formula	symmetry	case	theory	remark	result
ZrB2	P6/mmm	C migration by the interstitial mechanism, on the way C takes a site of B and pushes that atom out	r2SCAN meta-GGA	not checked against measurements	diffusion barrier in the (001) plane without zero-point correction 1.30 eV; E<sub>m</sub> in the (001) plane (incl. ZPE) 1.24 eV
trigonal Ta<sub>2</sub>N	P-31m	migration of the sulfur interstitial, at the energy minimum S displaces one N atom and sits on its lattice site	PBEsol on rescaled r2SCAN geometries	not checked against measurements; the lowest interstitial has a host atom off its site, which may take a high barrier to reach; in the undisturbed crystal it would dissolve less, bind to vacancies more strongly and perhaps move faster; reaching this path from the most stable site may cost more	diffusion barrier in the (001) plane without zero-point correction 1.92 eV; energy barrier to diffusion parallel to the (001) plane with zero-point vibrational energy from r2SCAN 1.89 eV
hexagonal HfB<sub>2</sub>	P6/mmm	migration of the fluorine interstitial	RPBE on rescaled r2SCAN geometries	not checked against measurements	diffusion barrier in the (001) plane without zero-point correction 1.30 eV; energy barrier to diffusion parallel to the (001) plane with zero-point vibrational energy from r2SCAN 1.26 eV